Q: What does DD-PBE0 on HSE06 geometries give for chlorine on a lattice site in C (Fd-3m, no. 227) (charge -1, spin 1, about C2v symmetry) (remark: such values missed their lab check; not corrected for spin contamination)?
A: The ZFS parameter D (spin-spin only) is 3941 MHz and the unsigned ZFS E value (electron spin dipolar term only) is 649 MHz.

Q: What does PBEsol on HSE06 geometries give for a pair made of a vacant silicon site and an oxygen substitutional on carbon in 4H-SiC (4H phase, 0 charge state, spin-1 state, on the C h site and the Si k site, near-Cs symmetry) (remark: such values missed their lab check; not corrected for spin contamination)?
A: The ZFS parameter D (spin-spin only) is 1597 MHz and the unsigned ZFS E value (electron spin dipolar term only) is 175 MHz.

Q: What does r²SCAN on HSE06 geometries give for an aluminum-vacancy complex in c-Si (spin-1 center with charge -1, near-D3d configuration) (remark: such values missed their lab check; the ground state is unsure; not corrected for spin contamination)?
A: The ZFS parameter D (spin-spin only) is 193 MHz and the unsigned ZFS E value (electron spin dipolar term only) is 0.00 MHz.

Q: What does HSE06 give for a pair made of an oxygen interstitial and a zirconium substitutional on silicon in alpha-quartz SiO2 (q = +2, S = 1, approximate C1 symmetry) (remark: such values missed their lab check; not corrected for spin contamination)?
A: The ZFS parameter D (spin-spin only) is 59285 MHz and the unsigned ZFS E value (electron spin dipolar term only) is 274 MHz.